Simulation summary

Formula	Space group	Theory	Result
YSc₂In₂N₅	I4/mmm, #139	DFT (r2SCAN)	hole mass (harmonic mean over directions) 0.369 m_e
Sr₂Ca₃Zn₂	C2/m, #12	DFT (LDA)	density of states within about 0.2 eV of the Fermi level 1.154 states/eV per atom